Meep, on r2SCAN+U with the gap of HSE06 gives MgMnFeTaO6 (R3) a wire-grid extinction ratio at 365 nm of 1.9 dB and a wire-grid transmittance at 365 nm of 90 %.
r2SCAN+rVV10 gives LaTb2Se4 (I-42d, No. 122) (remark: 4f moments left out) a net moment of 0.0 μB per atom.
r2SCAN+U with independent particles and HSE06's gap, where absorption reaches 1 per μm gives TbCrTeO6 (P-31c) (gap: HSE06, wavelength: 193, thickness: 500) (remark: by direct transitions alone, 0.30 eV above the indirect gap) a photon energy at which absorption reaches 1 per μm of 4.78 eV.
DFT-r2SCAN predicts that PbZr3O4F6 (Fm-3m, No. 225) has an energy of formation of -3.7 eV per atom.